DFT results

r2SCAN+rVV10 run on AgLa4Se2S [P2/m] finished: permittivity at 633 nm (ε1) = -3.3, permittivity at 633 nm (ε2) = 4.1
r2SCAN+rVV10 run on HfRb2As2S6 [P-3] finished: electrons per atom (filled shells, Rb 4p) = 6.0, band centre from the valence band top (filled shells, Rb 4p) = -10.07 eV, electrons per atom (filled shells, Hf 5d) = 2.5, electrons per atom (filled shells, As 4s) = 1.8, band centre from the valence band top (filled shells, As 4s) = -10.00 eV, electrons per atom (filled shells, As 4p) = 2.8
DFT-r2SCAN run on Ni6GeSb [Pmm2] finished: permittivity at 633 nm (ε1) = -5.9, permittivity at 633 nm (ε2) = 15
r2SCAN+U run on MoHg3Se2F6 [P-1] finished: mean Bader charge (Hg) = 0.68 e, mean Bader charge (Mo) = 2.62 e, mean Bader charge (Se) = -0.13 e, mean Bader charge (F) = -0.73 e
DFT-r2SCAN run on Y3Sr2Ba4Sb3O18 [P1] finished: calculated least direct gap with spin-orbit coupling = 4.74 eV
DFT-r2SCAN run on Mg2Pd2Au [C2/m] finished: absorption of a small sphere in water (400 to 700 nm) = 28 μm²/μm³, absorption of a small sphere in water (700 to 1350 nm) = 3.8 μm²/μm³
DFT-r2SCAN run on GaPt3Pd4 [C2/m] finished: states at Fermi level with spin-orbit coupling = 1.08 per eV per atom
DFT-r2SCAN run on Nb6Mo5Rh [Immm] finished: interband ε2 (3 eV) = 22, interband ε2 (5 eV) = 19